Calculations on NiF3 (Fm-3m) with r²SCAN+U yield an atomic volume of 12.9 Å3/atom.
With r2SCAN, we obtain for TaCu₃Se₂S₂ (Cmm2) a density ρ of 5.68 g/cm^3, a decomposition energy (negative if stable) of -2 meV per atom and a cohesive energy (E_coh) of 4.49 eV/atom.
Calculations on CaSrSi (Pnma) with DD-RSH-CAM with spin-orbit coupling yield a calculated bandgap of 0.80 eV.
Calculations on CONS (C2/c) with r²SCAN+D4 yield a heat of formation of -0.21 eV/atom.
Calculations on lithium fluoroborate (I4₁/amd) with a fit to the RPA's screening (on r²SCAN's bands) yield a screening parameter of 1.55 Å⁻¹.
With r2SCAN, we obtain for LaCoAlCmO6 (R3) (remark: the magnetic order is undecided) a largest atomic magnetic moment of 6.45 μ_B, a spontaneous magnetization of 0.76 T and a magnetic energy difference ΔE = E_other − EFM (lowest-energy other order) of 0.0 meV per magnetic atom.
Calculations on LaBS3 (Pna21) with r2SCAN yield an atomic volume of 21.3 Å3/atom.
With a learned potential, on a structure that the potential relaxed and DFT didn't, we obtain for Cs3W2O3F9 (Pm) a volume after relaxation with a machine-learning interatomic potential instead of DFT of 19.69 Å3/atom, a ΔEf with both energy and relaxation from an ML potential instead of DFT of -2.811 eV/atom and a machine-learned force field energy above the hull of competing phases (MLFF-optimised geometry, not optimised by DFT) of -21 meV per atom.
Calculations on Ni₂TbSi₂ (I4/mmm) with PBE yield a density ρ of 7.30 g/cm^3 and an electronic density of states at the Fermi level N(EF) of 0.64 per eV per atom.
With PET-MAD, by classical dynamics, we obtain for AgCsI₂ (I4/mcm) (element: Ag, temperature: 400, vacancies: 2) (remark: an upper limit) a log₁₀ Dtr of Ag (or upper bound) at 400 K for a vacancy fraction of 2% on its sublattice (universal-potential MD) of -6.47 cm²/s and a log₁₀ Ag-ion conductivity (or upper bound) at 400 K with 2% Ag vacancies from MD with a universal interatomic potential of -2.04 S/cm.
Calculations on ScAsO4 (I41/a) (no spin) with r2SCAN yield a heat of formation of -2.46 eV/atom.
Calculations on LaMgPd2 (Fm-3m) with PBE yield a density ρ of 7.25 g/cm^3, a decomposition energy (negative if stable) of 100 meV per atom, a cohesive energy (E_coh) of 3.96 eV/atom and an electronic density of states at the Fermi level N(EF) of 0.54 per eV per atom.
Calculations on Pt₂PdMn (P4/mmm) with r²SCAN+rVV10 yield a magnetic moment per atom of 1.18 μB per atom.
Calculations on Ca₃Ba₃P₂S₄ (P6̄2m) with HSEsol yield a calculated bandgap of 1.40 eV.
With a learned potential, at 300 K with vibrations, on a structure that the potential relaxed and DFT didn't, we obtain for Mg₂SeS (R3̄m) a V(300 K) from an ML potential including phonons of 18.95 Å3/atom.
Calculations on Pd₂Os₈Hf₉ (I4/mmm) with PBE yield a heat of formation of -0.67 eV/atom.